First-principles data

1T-TiSe2 / GGA-PBE / D(E) averaged from about 0.2 eV below to about 0.2 eV above EF: 0.291 states/eV per atom / average Fermi velocity: 3.465 10⁵ m/s
In2PSb [R3m], -1.2% uniaxial strain along [1-100] / SevenNet-l3i5 (machine-learned potential) / strain-induced change in total energy: 0.712 meV/atom / longitudinal stress in uniaxial tension (+) or compression (−): -0.599 GPa
ScAlN2 [P-3m1], -0.75% biaxial strain in the (0001) plane / GGA-PBEsol / calculated direct gap Eg,dir: 1.198 eV
In2PAs [Pmn21] / HSE06 hybrid DFT / calculated VBM–CBM gap: 0.91 eV